DFT results

Compound, Symmetry, System, Theory, Remark, Result
Y2Pt3PdSi2 (yttrium platinum palladium silicide), P3m1, -, PBEsol, -, bulk elastic modulus 148 GPa
Al3P2As, Imm2, at 2 GPa, GFN1-xTB (tight binding), -, average volume per atom 20.9 A^3/atom
intermetallic Co2CuAl, Fmmm, -, HISS, doubtful: the cell isn't fully relaxed, magnetization M 0.87 μ_B/atom
GeSi5C2, Pmm2, -, r2SCAN, without LO-TO splitting, top zone-centre optical mode 675 1/cm
CoNi5, P-62m, on the lattice of CoPd5, SevenNet-0 (machine-learned potential), -, minimum optical phonon frequency ω_min at the Γ point (imaginary modes negative) -39.52 1/cm
MnFe2Co3, P4/mmm, +1.2% biaxial strain in the (110) plane, r2SCAN, -, average volume per atom 11.7 A^3/atom
Zr2SiPTe2, P-4m2, -, rVV10, -, minimum optical phonon frequency ω_min at the Γ point (imaginary modes negative) 61.22 1/cm
NaCuAl2Se4 (sodium copper aluminum selenide), I-4, -, HSE06, -, average volume per atom 24.2 A^3/atom
intermetallic ReAg8, I4/mmm, -, PBEsol, -, E_form 0.40 eV atom⁻¹
intermetallic Ti3Mo2Pt, P4/mmm, -, r2SCAN, without LO-TO splitting, top zone-centre optical mode 300 1/cm
SnGe4Si, Imm2, -, HSE06, -, E_form 0.07 eV atom⁻¹
CoSnSi (cobalt tin silicide), F-43m, -, MACE-MPA-0 (machine-learned potential), -, average volume per atom 16.2 A^3/atom
CaAuAs (calcium gold arsenide), P-6m2, -, mBEEF, -, average volume per atom 22.8 A^3/atom
Mg4MoTeO10, Amm2, -, r2SCAN, -, electron effective mass 3.15 m₀
K2Te, Fm-3m, +1.5% uniaxial strain along [001], SCAN, -, E_strained − E_unstrained 0.302 meV atom⁻¹; σ_uniaxial (tensile > 0) 0.259 GPa
intermetallic Sc2Cd, Cmcm, -, SOGGA, -, average volume per atom 21.8 A^3/atom
NbWTe4, Cm, -, rVV10, -, minimum optical phonon frequency ω_min at the Γ point (imaginary modes negative) 76.93 1/cm
intermetallic Sr2Ni3, P-3m1, -, PBEsol, -, N(E) within ~0.2 eV of EF 0.871 states/eV per atom; VRH shear modulus G 19.19 GPa; isotropic Young's modulus in the Voigt–Reuss–Hill (VRH) scheme 49.70 GPa; elastic modulus C11 127.3 GPa; elastic modulus C12 40.58 GPa; elastic modulus C13 7.09 GPa
Hg6SSe5, P3m1, -, Stillinger-Weber (force field), without LO-TO splitting, top zone-centre optical mode 334 1/cm
Hf2CrN (hafnium chromium nitride), Immm, -, PET-OMat-S (machine-learned potential), -, average volume per atom 15.3 A^3/atom
Ba2ScBiO6 (barium scandium bismuth oxide), R-3, (0001) plane strained biaxially by -1%, M05-2X, -, computed lowest direct bandgap 7.100 eV
WSTe, R3m, at 0.5 GPa, LDA, -, computed lowest direct bandgap 1.416 eV
SrWF6 (strontium tungsten fluoride), P312, -, RPA@r²SCAN, -, E_form -3.04 eV atom⁻¹
RbO2Cl, Cmcm, on the lattice of KO2Cl, PBEsol, -, static dielectric constant ε0 6.9